Sr7Al4O12Te (P4/mmm) by r2SCAN meta-GGA -> ε_elec from r2SCAN 3.90
BaTa2O6 (Pmma, no. 51) by r2SCAN meta-GGA -> ε_elec from r2SCAN 4.63
GaC2H6TeBr (P1) by r2SCAN meta-GGA -> ε_elec from r2SCAN 4.07
bixbyite Al2O3 (Ia-3) by r2SCAN meta-GGA -> ε_elec from r2SCAN 3.04; vs expt.: Al2O3 (R-3c): electronic permittivity = 3.1 (single crystal, 300 K)